Calculated properties

compound & space group & case & theory & remark & result \\
\hline
Al$_3$O$_3$N (amorphous) & - & reaction Al-N + NH3 → Al-NH2 + H-N of one molecule with one Al-N bond, at one 2.04 Å bond picked for a low transition state, with the attacked Al bonded to 1 O and 3 N, and the leaving N to 4 Al at angles of 107°, 110° and 112° to the bond, at the transition state & r²SCAN+rVV10 & a learned potential made the glass; other bonds change too & Bader effective charge of the Al being attacked 2.43 e; AIM charge on the departing nitrogen atom -2.21 e; Bader charge on the N atom of the molecule -1.56 e; atoms-in-molecules (AIM) net charge of the transferred hydrogen 0.46 e \\
amorphous InGaZnO_x (In/Ga/Zn molar ratio 5/1/6) & - & In atom (neighbours O at 2.13, 2.13, 2.16, 2.19, 2.23 and 2.24 Å; nearest metal Zn at 2.95 Å), pristine, quenched model 6 & LAK ΔSCF on r²SCAN geometries & not checked against measurements; a learned potential made the glass & In 3d XPS binding energy shift vs. the mean over In atoms in the defect-free film -0.34 eV \\
fluorinated α-Al2O3(0001), with 15.3 F per nm² & - & ligand transfer F* + Al(CH3)3 → CH3* + AlF(CH3)2, which hands CH3 to a top Al atom (originally bonded to 3 O and 3 F; already with 1 CH3 in place of as many F), 1.37 nm² cell & ωB97M-V//r²SCAN+rVV10 & not checked against measurements; a surface atom is also pulled from its site; other bonds change too; the product has a lower form & net reaction energy including product desorption, relative to the separated reactants 2.71 eV; desorption energy of the product molecule 2.47 eV \\
non-crystalline In-Zn oxide of metal composition In:Zn = 5:1 & - & In atom (bonded to 5 O; 3.89 Å from the defect) at interstitial H (charge -1; as H on metal; nearest metals In at 1.8 Å, In at 1.9 Å, In at 3.0 Å, In at 3.5 Å and Zn at 3.6 Å) & r²SCAN & not checked against measurements; a learned potential made the glass; usually not the lowest form at this charge; without the cell's charged background, about 0.2 eV higher per unit of positive charge; with the core hole its sign may differ & In 1s BE shift (initial state only) vs. mean In BE of the defect-free film 0.05 eV; initial-state In 1s core-level binding energy shift relative to the same atom in the defect-free structure 0.05 eV \\
single Al adatom at a close-packed step of Rh(100) & - & - & transition-state theory on RPBE with PBEsol's prefactor & the same calculation in r2SCAN+rVV10 missed its lab check on barriers & Γ$_{edge}$ per path for hops along the step foot at 25 °C 180 s⁻¹; Γ$_{edge}$ per path for hops along the step foot at 100 °C 24000 s⁻¹; Γ$_{edge}$ per path for hops along the step foot at 250 °C 6.5e+06 s⁻¹; Γ$_{edge}$ per path for hops along the step foot at 400 °C 1.4e+08 s⁻¹ \\
monoclinic hafnium oxide & P2$_1$/c, monoclinic & W-on-Hf substitution next to a missing O atom, charge +1, spin 1/2, on the O site with 4 Hf at a mean 2.20 Å, about C1 symmetry, nucleus: Hf with 6 O at 2.00 to 2.23 Å, 3.48 Å from the atom with the most spin & DD-PBE0 on HSE06 geometries & - & spin density integrated over the atom's Voronoi cell -0.010 electrons \\
second transition state in the aqueous cleavage of the Ga-O bond of Ga(OH)2(H2O)-OGa(OH)2(H2O) (a cluster model of Ga2O3) by two HF & - & 3 further explicit waters, etchant at 1 mol/L, its parts already together, a path on which the metal first binds the new group; at this point: Ga-F forms & ωB97M-V/SMD//B3LYP-D4 & - & WBI of the forming Ga–F bond 0.07 \\
Ru(0001), with a quarter layer of O in hcp hollows (2×2) & - & band of the antisymmetric Ru-O stretch of O bonded to three Ru and Si (one mode per cell) at the reacting site after the step SiMe3(NMe2) → SiMe3* + NMe2*, 1.0 nm² cell & r²SCAN+rVV10 & not checked against measurements; the product may have lower forms & per-cell infrared absorption intensity for light polarized normal to the surface 0.0 km/mol \\
LiF(s) & Fm-3m & etch reaction LiF(s) + CH3COOH(g) → Li(CH3COO)(g) + HF(g) & r²SCAN+rVV10 & - & ΔE$_{rxn}$ per atom removed (overall reaction) 2.63 eV \\
the reaction C2H5* → CH3* + CH2* on Al/Ru-terminated RuAl(110) & - & - & r²SCAN+rVV10//rev-vdW-DF2 & the same calculation in rev-vdW-DF2 missed its lab check; the slab's lower magnetic state isn't used & energy barrier for the surface reaction from the adsorbed initial state 1.22 eV \\
otherwise adsorbate-free InN(10$\bar{1}$0) surface & - & reaction SiH3* + H* → SiH2* + H2(g) (elimination from an adsorbed fragment; the group's H leaves with the other site's H) at two bonded surface atoms (In-H and N-SiH3), 1.61 nm² supercell & r²SCAN+rVV10 & not checked against measurements; no saddle was found & E$_a$ 2.17 eV \\
(110)-oriented silicon in which every top surface atom carries one F atom & - & etch step (*Si)(*SiF)2SiF + H2O(g) → (*Si)(*SiF)2Si(OH) + HF(g) (H2O replacing F), cell area 1.25 nm² & r²SCAN+rVV10 & not checked against measurements; includes a rearrangement after desorption & desorption energy E$_{des}$ of the volatile product -0.11 eV \\
amorphous InGaZnO_x (In/Ga/Zn molar ratio 1/3/6) & - & O atom (bonded to 2 In and 2 Zn; 3.15 Å from the defect) at two interstitial H from a split H2 (charge 0; as one H on metal and a hydroxyl; the metals nearest to either H are Zn at 1.7 Å, Zn at 1.8 Å, Ga at 2.3 Å, Zn at 2.5 Å and In at 2.7 Å) & LAK on r²SCAN geometries & such values missed their lab check; a learned potential made the glass & ¹⁷O quadrupolar coupling constant C_Q 3.88 MHz \\
Pca2_1 Hf$_{0.5}$Zr$_{0.5}$O$_2$ (101) slab in vacuum (8 cation layers) & - & polar c axis, layer-by-layer Hf/Zr ordering, 3 adsorbed NH$_3$ per face per 37 Å² surface unit cell & one-shot HSE06 on r²SCAN+rVV10 orbitals and geometries & not checked against measurements & energy of the parent bulk crystal relative to the bulk monoclinic (P21/c) phase 66.1 meV per cation \\
yttrium aluminum garnet (YAG) & - & Fe-on-Y substitution & HSE & less sure for a partly filled d or f shell; the carriers may be the host's own; a charge may not be stable; the host's gap may be too narrow; this method missed its lab check & transition level ε(+1/+2) measured from the VBM 0.36 eV; transition level ε(+1/+2) measured down from the CBM 5.93 eV \\
gaseous InCp3 & - & name: tris(cyclopentadienyl)indium & binary-encounter-Bethe (BEB) theory on G0W0 levels//ωB97X-D3(BJ) & not checked against measurements & Maxwell-averaged electron ionisation rate coefficient ⟨σv⟩ at T$_e$ = 2 eV 2.2e-15 m³/s; Maxwell-averaged electron ionisation rate coefficient ⟨σv⟩ at T$_e$ = 3 eV 1.3e-14 m³/s; Maxwell-averaged electron ionisation rate coefficient ⟨σv⟩ at T$_e$ = 5 eV 7e-14 m³/s; Maxwell-averaged electron ionisation rate coefficient ⟨σv⟩ at T$_e$ = 10 eV 3.2e-13 m³/s \\